DFT results

r²SCAN+rVV10 predicts that MgMn4Te5 [I4/mmm] has a calculated band gap of 0.48 eV.

r2SCAN gives BaZrNbSe5 [P1] (remark: the magnetic order is undecided) a largest local moment of 0.13 μ_B, a magnetization of 0.01 T and an abs(P(EF)) of 14 %.

the learned potential PET-MAD, at its own relaxed structure and not DFT's gives NbAuSn2 [P-62m] a mean atomic volume of the MLFF-optimized structure of 21.12 Å^3/atom, a formation energy ΔEf with structures relaxed and evaluated by a machine-learned interatomic potential of -0.062 eV per atom and a MLIP energy above competing phases (MLIP-relaxed structures) of 83 meV/atom.

HSE06 gives Fe4Al2O9 [P-3c1] a largest local moment of 3.94 μ_B, a magnetization of 0.00 T and an energy gain of the FM state over the most stable alternative spin configuration of -187 meV per magnetic atom.